Calculated properties

| Formula | Symmetry | observed | Theory | Remark | Heat of formation [eV/atom] |
|---|---|---|---|---|---|
| CuIn₂BiSe₂ | I4̄m2, tetragonal | - | DFT (LDA) | - | -0.19 |
| BiAsSe₂Te | R3̄m, rhombohedral | - | r2SCAN+D3(BJ) | - | -0.16 |
| CoPt2Ni9 | P4/mmm | - | MS-B86bl | doubtful: it includes the strain energy of another functional's geometry | -0.06 |
| Co₂AlGa₂ | P3̄m1, trigonal | - | MACE-MPA-0 (machine-learned potential) | - | -0.33 |
| Ti₆Ge₂Ta | P6̄2m, hexagonal | - | DFT-PBEsol | - | -0.31 |
| tetragonal SrHfO3 | I4/mcm | SrHfO3 (Pnma): formation enthalpy -426.26 kcal/mol (298 K) | MS0 | - | -3.59 |
| SbGaSe2Te | Cm | - | r2SCAN+D3(BJ) | - | -0.30 |
| Pt₅Ag | Cmmm, orthorhombic | - | SevenNet-l3i5 (machine-learned potential) | - | 0.03 |